According to r2SCAN, incorporated water (one molecule, as H2O or two hydroxyls) in amorphous In-Ga-Zn-O with [In]:[Ga]:[Zn] = 1:2:1 (at a site beside a void where it rests at charge 0 as two hydroxyls, with O bonded to Ga at 1.96 Å, Ga at 1.98 Å, and O bonded to In at 2.22 Å, In at 2.27 Å, In at 2.28 Å) (remark: a learned potential made the glass; not checked against measurements, and a related check on crystals missed; one site in one model; includes a lasting rearrangement of the glass) has an E<sub>2OH</sub> − E<sub>molecule</sub> of -0.68 eV.